Calculated properties

Within r²SCAN+rVV10, the band of the umbrella of CH3 bonded to N (2 modes per cell) at the reacting site after the step O-H* + O-Hf(NEtMe)3* → (O)2Hf(NEtMe)2* + HNEtMe (earlier: Hf(NEtMe)4 binds at O-H and loses NEtMe as HNEtMe) on amorphous SiO₂ surface with 4.1 OH groups per nm² (cell area 1.5 nm²) (remark: not checked against measurements; one small patch, and a learned potential made the glass; the product may have lower forms) is found to have an integrated IR absorption intensity per cell, polarised along the surface normal of 7.2 km/mol.